LAK on r²SCAN geometries gives an In atom (bonded to 6 O; 3.22 Å from the defect) at interstitial H (charge -1; as a hydroxyl; nearest metals Ga at 2.4 Å, In at 2.6 Å, In at 2.6 Å, Zn at 3.0 Å and Ga at 3.2 Å) in a-InGaZnO$_{4}$ cooled at a rate of 270 × 10¹² K/s (remark: such values missed their lab check, which had only other elements; a learned potential made the glass; it may ionize in a larger cell; metals trap two of the electrons, and in HSE06 such forms are almost never as stable as charge +1; includes a lasting rearrangement of the glass) a ¹¹⁵In quadrupole coupling C_Q (eQV_zz/h) of 138 MHz.

r2SCAN gives interstitial C in beta-Ga2O3 [C2/m] (charge +4, Cs symmetry, local vibrational mode: the 4th highest of 4 found about its light atoms) (remark: further local modes may be missing; may lie within the host's longitudinal optical band) a mode kinetic energy fraction on the defect C of 0.71, a kinetic energy distribution (KED) fraction for the more strongly contributing of 2 O atoms located 1.29 Å from the defect C of 0.08, a modal KE fraction (O neighbour, 1.30 Å from defect C) of 0.08 and a mode kinetic energy fraction on O at 1.29 Å from the defect C atom (lower value of 2 such neighbors) of 0.06.

PBEsol predicts that the band of the symmetric N-H stretch of weakly hydrogen-bonded NH2 bonded to Si (the higher in wavenumber of 2 such; 2 modes per cell) at the reacting site before the step N-H* + Hf(NEtMe)4 → N-Hf(NEtMe)3* + HNEtMe on SiO$_{2}$(101) (α-cristobalite, 4.9 NH$_{2}$/nm²) (1.6 nm² supercell) (remark: one of several forms of this termination) has a mean bond distance of the stretching bonds of 1.032 Å.

transition-state theory on r²SCAN+rVV10 predicts that the reaction HfCl4 → HfCl3* + Cl* at a full inhibitor layer of butanethiol (bound by BuSH → C4H9S* + ½ H2; 5.7 per nm²), less one molecule per cell, on bare Ru(0001) (1.57 nm² cell, gas at 10 Pa) (remark: not checked against measurements; from a constrained structure, not a true saddle; the top may be a constrained point on the way into the layer; with estimated vibrations) has an Arrhenius activation energy E$_{a}$ with the adsorbed state as initial state, T = 250 °C of 0.65 eV, a log10(ν / s⁻¹) of the reaction out of the adsorbed state at 250 °C of 12.1, a log k (base 10, k in s⁻¹) for the surface reaction from the adsorbed state at 250 °C of 5.8, a log10(k_−1/s⁻¹) for the reverse step at 250 °C of -0.2 and a log10(r$_{fwd}$ / s⁻¹) per site at 250 °C, reverse reaction neglected of -3.6.

RPBE//rev-vdW-DF2 predicts that CuBr$_{2}$ (cupric bromide) [C2/m] (remark: not checked against measurements; has imaginary modes; open d shells are described poorly without a U) has a formation energy (from solid Cu and Br₂ gas) of -0.28 eV atom⁻¹.

LC-ωPBE-D3(BJ)/SMD//B3LYP-D4 with no outer waters gives the aqueous conversion of [MoO2(C6H5O3)(OH)(H2O)] (distorted octahedral, singlet, ligand bound by 1 carbonyl O and 1 phenolic O) to [MoO2(C6H5O3)(OH)] (trigonal bipyramidal, singlet, ligand bound by 1 carbonyl O and 1 phenolic O) (balanced by liquid water; ligand, in any protonation state: maltolate) (remark: not checked against measurements) a standard Gibbs energy change at 25 °C of 0.4 kJ/mol.

transition-state theory on ωB97M-V//r²SCAN+rVV10 gives the reaction Si-H* + Si3H8 → Si-SiH3* + SiH3(SiH3) on H-terminated Si(100)-(2×1), one H per surface dimer atom (10 Pa gas pressure, 1.18 nm² cell) (remark: r2SCAN+rVV10 missed its lab check on sticking probabilities) an Arrhenius activation energy E$_{a}$ with the adsorbed state as initial state, T = 250 °C of 2.61 eV, a log k (base 10, k in s⁻¹) for the surface reaction from the adsorbed state at 250 °C of -12.5, a log10(k_−1/s⁻¹) for the reverse step at 250 °C of -12.9 and a log10 of the reactive sticking coefficient at 250 °C of -24.5.

harmonic transition-state theory on optB88-vdW//rev-vdW-DF2 gives the formation of Mo(NH$_{2}$)(HF)F* from Mo(NH$_{3}$)F$_{2}$* on the Mo/N-terminated (001) surface of β-Mo$_{2}$N (remark: the same calculation in rev-vdW-DF2 missed its lab check on barriers) a log10(k$_{f}$/s⁻¹) at 200 °C of 1.6, a log10(k$_{f}$/s⁻¹) at 300 °C of 3.4, a log10(k$_{f}$/s⁻¹) at 400 °C of 4.7 and a log10 of the reverse rate constant in s⁻¹ at 300 °C of 11.1.

LAK ΔSCF on r²SCAN geometries predicts that a Zn atom (neighbours O at 1.92, 1.96 and 2.00 Å; H at 1.69 Å; nearest metal Zn at 3.01 Å; 1.69 Å from the defect) at interstitial H (charge -1; as H on metal; nearest metals Zn at 1.7 Å, Zn at 1.8 Å, In at 2.2 Å, Zn at 3.3 Å and Zn at 3.3 Å) in a-In-Zn-O (cation ratio In:Zn = 1:1) (remark: not checked against measurements; a learned potential made the glass; usually not the lowest form at this charge; includes a lasting rearrangement of the glass; without the cell's charged background, about 0.2 eV higher per unit of positive charge) has an E$_{B}$(Zn 2p) − ⟨E$_{B}$(Zn 2p, defect-free film)⟩ of 0.09 eV.

PBEsol ΔSCF on HSE06 geometries gives a C atom (bonded to 3 Si at 1.78 to 1.79 Å; 2.1 Å from the defect's centre; 6.0 Å into the 4H-SiC from the interface at the C face (000-1) of 4H-SiC) at a Si vacancy (charge -3; spin moment 1 μB; 3.9 Å into the 4H-SiC from the interface at the C face (000-1) of 4H-SiC) in a stack of SiO2 on the polar faces of 4H-SiC (model 4) (remark: atoms' shifts narrowly missed their lab check; one small model of the interface) an initial-state term of the C 1s XPS chemical shift, measured from the mean peak position within the 4H-SiC of the defect-free model of -2.48 eV and a C 1s binding energy shift due to final-state effects, relative to the average inside the 4H-SiC with the defect absent of -0.25 eV.

transition-state theory on optB88-vdW//r²SCAN+rVV10 predicts that the reaction [C6H5N]H* + Hf(NMe2)4 → [C6H5N]Hf(NMe2)3* + HNMe2 (Hf(NMe2)4 = tetrakis(dimethylamido)hafnium) at a full inhibitor layer of aniline (bound by aniline + OH* → C6H6N* + H2O; 4.2 per nm²), less one molecule per cell, on amorphous HfO$_{2}$ with 6.7×10¹⁴ OH/cm² (10 Pa gas pressure, 1.19 nm² cell) (remark: not checked against measurements; one patch of a glass that a learned potential made; with estimated vibrations) has a log k (base 10, k in s⁻¹) for the surface reaction from the adsorbed state at 250 °C of -2.6.

r2SCAN predicts that a silver-on-gallium substitution (AgGa) in GaN (gallium(III) nitride) has a nearest-neighbour Ag–N distance, charge state -2 of 2.20 Å and an off-center displacement of Ag (charge state -2) of 0.15 Å.

rev-vdW-DF2 predicts that the step in which adsorbed CCHCHCCCHO and adsorbed O react to give adsorbed CCHCHCCCO and adsorbed OH on Mo(111) has a d$_{TS}$(C-H), breaking bond of 1.52 Å, a H-O bond length in the transition state (forming bond) of 1.32 Å, an imaginary frequency of the transition state (magnitude, rigid slab) of 1557 cm^-1, a total net Bader charge of the adsorbed species in the TS geometry of -3.75 e and a zero-point energy correction to the forward activation energy of -0.15 eV.

rev-vdW-DF2//r²SCAN+rVV10 gives the reaction Rh(HCOO)2* + HCOOH(g) → Rh(HCOO)3* + 0.5 H2(g) at the added Rh atom (originally bonded to 3 Rh) on Rh(111) with an adatom (1.55 nm² cell) (remark: not checked against measurements; a state may be metastable; its electronic state is in doubt; r2SCAN+rVV10's magnetism here may be an artefact) a reaction energy of ligand uptake of -0.50 eV.

HSE06 on r²SCAN geometries predicts that an O atom (neighbours Zn at 2.07 Å (which has 4 O), In at 2.16 Å (4 O), In at 2.21 Å (6 O), In at 2.24 Å (6 O); 3.97 Å from the defect) at an O vacancy holding one H (charge 0; as H on metal; the missing O was bonded to 3 In and 1 Zn; nearest metals In at 1.8 Å, Zn at 2.1 Å, In at 2.2 Å, In at 2.4 Å and Ga at 3.3 Å) in amorphous In-Ga-Zn oxide (In:Ga:Zn = 2:1:1) (remark: a learned potential made the glass; it may ionize in a larger cell; this form is never the stable one in HSE06) has a s contribution to the local spin moment in the PAW sphere of 0.004 electrons and a p spin population ρ$_{p}$ inside the atom's PAW sphere of 0.034 electrons.

ωB97M-V//ωB97X-D3(BJ) gives the gas-phase dissociative electron attachment e⁻ + MnCp(NH2) → Mn(NH2) + Cp⁻ (remark: not checked against measurements; a ground state's spin is unsure) an E$_{th}$ (thermochemical, 0 K) of 1.70 eV.

r²SCAN+rVV10 predicts that monoclinic (P21/c) HfO2 with Ce on 12.5% of the cation sites (clamped to the polar phase's (111) plane at 0% biaxial strain, in its own lowest orientation, one quasi-random Hf28Ce4O64 cell) (remark: the monoclinic phase is strongly distorted) has a Z*(Ce), mean of 5.41 e, a Z*(Hf), mean of 5.27 e and a Z*(O), mean of -2.64 e.

HSE06 (relaxed in HSE06) predicts that an interstitial O2 molecule in amorphous In-Ga-Zn oxide (In:Ga:Zn = 1:4:1) (at a site beside a void where it rests at charge 0 as a triplet O2 molecule, with O bonded to no metal, and O bonded to In at 2.62 Å) (remark: a learned potential made the glass; not checked against measurements, and a related check on crystals missed; one site in one model; includes a lasting rearrangement of the glass) has a (2-/0) level's depth below the conduction band minimum of 1.08 eV and a (1-/0) level's depth below the conduction band minimum of 1.29 eV.

rev-vdW-DF2 predicts that the O_Al defect in the topmost plane of the Al-terminated (100) surface of RuAl (O shifts off the site during geometry optimization) (remark: metastable, as the impurity lies lower away from the site) has a height of the oxygen atom over the uppermost atoms of the pristine surface of 0.39 Å, an O offset from the lattice site of 1.52 Å, a shortest O–Al distance of 1.76 Å, a shortest O–Ru distance of 2.14 Å, a Bader net atomic charge Q(O) of -1.20 e and a largest shift in a host atom's position of 0.27 Å.

ωB97X-D3(BJ) gives the gas-phase protolysis RuOF4 + HCl → RuOClF3 + HF a S(TS) − S(separated reactants) at 298 K and 1 bar on the singlet spin surface of -141.5 J/(mol K) and a ΔZPE‡ (singlet, relative to separated reactants) of 0.9 kJ/mol.

transition-state theory on r²SCAN+rVV10 predicts that tetrakis(dimethylamido)hafnium adsorbed on a full inhibitor layer of acetylacetone (enol) (bound by Hacac + NH2* → C5H7O2* + NH3; 3.4 per nm²), less one molecule per cell, on amorphous Si$_{3}$N$_{4}$ with surface densities of 4.3 NH$_{2}$ and 4.3 NH per nm² (10 Pa gas pressure, 1.16 nm² cell) (remark: not checked against measurements; one patch of a glass that a learned potential made; the slab has a lower form; with estimated vibrations) has a log10 of the equilibrium fractional coverage by the intact molecule at 250 °C, ignoring reactions of -9.7.

HSE06 predicts that interstitial H near the interface of amorphous Al2O3 on amorphous InGaZn4O7 (1.7 Å into the amorphous InGaZn4O7 from interface 2, bonded to 1 O at charge +1, bonded to 2 Zn at charge -1) (remark: one site in one model; one charge is only metastable; its depth differs with its charge; this method missed its lab check; includes rebonding) has a mass-weighted structural difference between the equilibrium geometries in charge states +1 and 0 of 12.5 amu^½ Å.

TASK on r²SCAN geometries predicts that 4H-SiC:As (P63mc, 0.781% of Si sites, [As] = 3.8×10²⁰ cm⁻³) (neutral impurity under periodic boundary conditions, cubic-like (k) site surrounded by 4 C, site-symmetry group 3m, cell held at the undoped r2SCAN lattice, without spin-orbit coupling) (remark: the same calculation in HSE06 missed its lab check; another form is close in energy, and other methods may prefer it) has an optical effective mass for E ∥ c (pure host, rigid bands, equal electron count) of 0.404 m_e and an optical effective mass perpendicular to the c axis (undoped host, rigid bands, same electron concentration) of 0.384 m_e.

PBE0-D3(BJ)//ωB97X-D3(BJ) gives the gas-phase dissociative ionization e⁻ + SiMe2(SiH3) → SiMe2⁺ + SiH3 + 2 e⁻ (remark: not checked against measurements) an E$_{th}$ (thermochemical, 0 K) of 10.02 eV.